| Compound | Space group | System | Functional | Result |
|---|---|---|---|---|
| Pt3Zn | P2/m | (10-1) surface | DFT-r2SCAN | surface energy per unit area 1.59 J m⁻² |
| Zn3Be2Te5 | Imm2, #44 | - | DFT-HSE06 | volume per atom 26.2 A^3/atom |